At the r²SCAN level, a (011̄2)-oriented surface of Al₃CoTa₂ [R3̄m] (outermost layer a half layer of Ta, subsurface CoAl) shows a work function of 4.21 eV. At the r²SCAN+rVV10 with HSE06 band edges level, Dy on In's site in InAlTe3 [Cc] (in the growth that favours it most) shows a defect formation energy of the 0 charge state for EF at the valence band edge of 1.36 eV, a defect formation energy of the -1 charge state for EF at the valence band edge of 2.97 eV, a defect formation energy of the -2 charge state for EF at the valence band edge of 4.09 eV, a defect formation energy of the -3 charge state for EF at the valence band edge of 5.92 eV and a defect formation energy of the -4 charge state for EF at the valence band edge of 7.90 eV. According to r²SCAN, a (101̄1)-oriented surface of Al₃Dy [R3̄m] (outermost layer DyAl, subsurface Dy and, on the other side, outermost layer Dy, subsurface Al) has a mean E_surf of 1.33 J m-2 and a mean tensile surface stress τ (in-plane average) of 1.0 N/m. At the r²SCAN with HSE06 band edges level, N on B's site in Al7BN8 [Cm] (in the growth that favours it most) shows a formation energy with the Fermi level at midgap of 6.10 eV. According to r²SCAN+rVV10, a (512)-oriented surface of Ca₂SrBa₃Te₆ [C2/m] (outermost layer BaCaTe2 (out of Ca2SrBa3Te6), subsurface Ba2Ca2Te4 (out of Ca2SrBa3Te6) and Ca2SrBa3Te6, from the bulk band edges) has an electron affinity (EA) of 2.74 eV. At the HSE06 level, TlSbO₃ [R3̄] shows a theoretical Eg (monolayer) of 4.08 eV. According to r²SCAN with HSE06 band edges, the B_Si defect in MgSrSi [Pnma] (Δμ at the growth limit of lowest defect ΔHf) has a defect formation energy of the 0 charge state for EF at the valence band edge of 2.29 eV and a defect formation energy of the -1 charge state for EF at the valence band edge of 2.30 eV. According to r²SCAN, a single sulfur impurity atom in Ga₆Fe₆Mn [Immm] (remark: it replaces Ga) has a solution energy referenced to the solute chemical potential at saturation of 1.26 eV and a solute relaxation volume of 0.0 Å³ per solute atom.